| Formula | Case | Method | Remark | Cu 2p3/2 core-level binding energy relative to E<sub>F</sub> (calibrated against one experimental peak) [eV] | ΔE<sub>B</sub>(Cu 2p3/2) relative to the substrate line [eV] |
|---|---|---|---|---|---|
| bare Cu(100) | surface Cu atom (bonded to 8 Cu, and to C of the adsorbate; 0.1 Å above the adsorbate-free surface's top heavy atom; one of 3 alike) beside the adsorbed product of the step CoCp(CO)2 → Co(C5H5)(CO)* + CO*, coverage 0.99 per nm² | RPBE ΔSCF on r2SCAN+rVV10 geometries | its lab check passed, but had no case like this; the product may have lower forms | 932.87 | 0.06 |